First-principles data

compound, space group, system, theory, remark, E_surf [J/m²]
tetragonal MnW4(100) surface, "I4/m, No. 87", 10.3 Å film, SevenNet-0 (machine-learned potential), -, 3.64
hexagonal Si3C(11-20) surface, "P-6m2, No. 187", 8.5 Å film, HSE06, doubtful: it includes the strain energy of another functional's geometry, 0.27
orthorhombic IrNb(100) surface, "Pmma, No. 51", 13.7 Å film, r2SCAN+SOC, doubtful: it includes the strain energy of another functional's geometry, 2.25
monoclinic Cu2Pd2Ba3(010) surface, "C2/m, No. 12", 4.4 Å film, HSE06, doubtful: it includes the strain energy of another functional's geometry, 0.51